Simulation summary

[DD-r2SCAN] sapphire (alumina), H interstitial defect, total spin moment of 1 μB in the 0 charge state and 0 μB in the -1 charge state (remark: one charge is never the lowest (negative U); such values missed their lab check): photoluminescence linewidth at 0 K for recombination of a conduction-band electron with the defect in charge state 0 = 0.89 eV, luminescence band width at 0 K for capture of a hole by the defect with charge -1 = 0.93 eV
[optB88-vdW//rev-vdW-DF2] CHC(C)O* dissociation into CCO* and CH* on Cu(111) (remark: not checked against measurements): ΔEr (each adsorbed species calculated separately) = -0.84 eV
[CCSD(T)//ωB97X-D3(BJ)] abstraction reaction CoCl2 + H → CoCl + HCl in the gas phase (remark: the same calculation in ωB97M-V missed its lab check on activation energies; the saddle lies below the separated products; its basis overbinds saddles with such heavy atoms, so the barrier is probably too low): transition-state enthalpy relative to the separated reactants at 298 K for the triplet pathway = -119.3 kJ/mol
[PBE0-D3(BJ)//ωB97X-D3(BJ)] the gas-phase protolysis MoO2F2 + CH3OH → MoO2(CH3O)F + HF (remark: the same calculation in ωB97M-V missed its lab check on transition metals' reaction enthalpies): 298 K reaction enthalpy = 2.1 kJ/mol
[B2GP-PLYP-D3(BJ)//ωB97X-D3(BJ)] gaseous Nb(OEt)4⁻, singlet, anion of: tetraethoxoniobium: singlet-to-triplet electronic energy change = 0.58 eV
[ωB97M-V without VV10//ωB97X-D3(BJ)] gaseous PhCOOH, name: benzoic acid: dipole moment = 2.05 D, isotropic static electronic polarizability = 13.3 Å³
[HSE06 ΔSCF on r2SCAN+rVV10 geometries] SiO2 (amorphous, Si-CH3 coverage 4.1 nm⁻²), C atom (in a molecule with no bond to the surface; bonded to 2 O and C) of intact adsorbed CF3COOH, surface concentration Γ = 0.69 nm⁻² (remark: not checked against measurements; one small patch, and a learned potential made the glass; less sure, as electrons probably drifted into a level that the hole pulls down): ΔBE(C 1s) vs. C bonded to 2 O and C in CF3COOH(g) = -1.62 eV
[r2SCAN+rVV10] HfO2 (Pca2₁), (111) film at -2% in-plane biaxial strain, single-domain switching, polar and nonpolar (spacer) layers trading places: mean displacement of the anion sublattice relative to the cation sublattice = 0.597 Å, mean effective charge of an anion over its switching displacement = -1.96 e